We ran r2SCAN+rVV10 on S atom adsorbed on the clean W(110) surface (coverage 0.88 per nm²) (remark: this method missed its lab check) and found that its adsorption energy (negative if bound) is -6.59 eV. We ran HSE06 on r2SCAN+rVV10 geometries on a free-standing (001) film of 6 cation layers cut from polar orthorhombic (Pca21) ZrO2 (polar axis c, at +3% biaxial strain, with 1 × (OH⁻ added on the positive face and H⁺ added on the negative face) per 28 Å² cell) (remark: not checked against measurements; sensitive to the arrangement of H; the k-mesh can miss a band edge) and found that its ionisation energy (polarization's positive face) is 7.49 eV, its ionisation energy (polarization's negative face) is 6.95 eV, its electron affinity (polarization's positive face) is 2.48 eV, its electron affinity (polarization's negative face) is 1.94 eV and its calculated band gap (counting any surface states) is 5.01 eV. We ran r2SCAN-D4//ωB97X-D3(BJ) on the gas-phase dissociative ionization e⁻ + MoCpF2 → MoF2 + Cp⁺ + 2 e⁻ (remark: not checked against measurements; a ground state's spin is unsure) and found that its thermochemical threshold energy at 0 K is 11.65 eV. We ran r2SCAN-D4/SMD//B3LYP-D4 with 12 explicit outer waters on the aqueous half-reaction [MoO3F(H2O)2]⁻ + e⁻ ⇌ [MoOF(OH)4]²⁻ (remark: the method's mean absolute error on like measurements is 0.30 V) and found that its standard reduction potential vs SHE is -0.74 V. When a substitutional phosphorus impurity at the silicon site in hafnon (hafnium orthosilicate) (charge -2, spin 1/2, about C1 symmetry, nucleus: O with 1 Si at 1.66 Å and 2 Hf at 2.06 to 2.30 Å, 2.88 Å from the atom with the most spin) is calculated with HSE06 (remark: this charge is never the stable one), the net p spin on the atom (in its PAW sphere) is 0.008 electrons. When the reaction O-H* + SnI4 → O-SnI3* + HI (first ligand exchange) on hydroxylated rutile SnO2(110) (4.7 terminal OH nm⁻², 4.7 bridging OH nm⁻²) (1.29 nm² cell) is calculated with HSE06-D3(BJ)//r2SCAN+rVV10 (remark: r2SCAN+rVV10 missed its lab check on barriers; a higher saddle may lie on the way; includes a rearrangement after desorption; no saddle was found; other bonds change too; sensitive to the slab's thickness), the overall barrier (largest rise from any state to a later one, desorption included) is 1.12 eV. We ran B2GP-PLYP-D3(BJ)//ωB97X-D3(BJ) on the gas-phase dissociative ionization e⁻ + ZrEtCl → ZrCl⁺ + C2H5 + 2 e⁻ (remark: not checked against measurements; a ground state's spin is unsure) and found that its thermochemical threshold energy at 0 K is 9.47 eV. When *CH2 → *CH + *H on CoSi2(111) (Si-terminated) is calculated with harmonic transition-state theory on rev-vdW-DF2 (remark: this method missed its lab check on barriers), the log10 of the forward rate constant in s⁻¹ (200 °C) is -3.5, the log10 of the forward rate constant in s⁻¹ (300 °C) is -0.6, the log10 of the forward rate constant in s⁻¹ (400 °C) is 1.4 and the log10 of the backward rate constant in s⁻¹ (300 °C, per site at unit coverages) is 5.5. When outward O diffusion at IrAl(110) (Al/Ir termination) (2.0 O atoms/nm², from its most stable site up to 2.15 Å deep to that on the surface) is calculated with r2SCAN+rVV10 on rescaled rev-vdW-DF2 geometries (remark: not checked against measurements), the overall barrier (without zero-point energy) is 0.13 eV. When an ordered monolayer of the phosphonic acid C12H11O3P (R-PO(OH)2 → RPO3H* + H*, R = biphenyl-4-yl, H* on a surface anion) on bare anatase TiO2(101) slab is calculated with optB88-vdW on rev-vdW-DF2 geometries (remark: not checked against measurements; a small difference, which magnifies errors; at one density or more, not every molecule is bonded to the surface; at one density or more, protons moved, so the layer isn't quite the equation's product), the reaction energy per added molecule (on going from 3.45 to 5.17 per nm², negative if favourable) is -0.7 eV. We ran PBE0-D3(BJ) on gaseous Sb(iPr)Cl2 and found that its Sb-C distance (centre to ligand) is 2.170 Å, its Sb-Cl distance (centre to ligand) is 2.352 Å, its intrinsic atomic orbital charge on the central Sb is 0.94 e and its Bader charge on the central Sb is 1.38 e. When Y_Al at the 180° domain wall parallel to (11-20) in hexagonal wurtzite AlN (the armchair inversion boundary, charge 0, one defect per 107 Å² of wall, wall moving held flat) is calculated with HSE06 on r2SCAN+rVV10 geometries (remark: not checked against measurements), the barrier for the wall to step through the defect (easier direction) is 1.823 eV, the barrier for the wall to step through the defect (harder direction) is 1.823 eV, the highest overall climb for the wall to pass the defect (easier direction) is 2.118 eV, the highest overall climb for the wall to pass the defect (harder direction) is 2.118 eV and the barrier for the same area of wall without the defect is 2.017 eV.